LaNi2Ag3 [P6/mmm] by r2SCAN → formation enthalpy -0.07 eV/atom